Cd5STe3Se (Cm) was studied in DFT (PBEsol) (remark: doubtful: the cell and its end members may not have kept one structure), where its ΔH_mix relative to Cd5STe4 (C2/m) and Cd5SSe4 (C2/m) equals 4.450 meV/atom.
Within rMS-RPBEl, ordered CdS0.2Te0.4Se0.4 (Cm, #8) (remark: doubtful: it includes the strain energy of another functional's geometry) is found to have a ΔH_mix relative to Cd5STe4 (C2/m) and Cd5SSe4 (C2/m) of 7.191 meV/atom.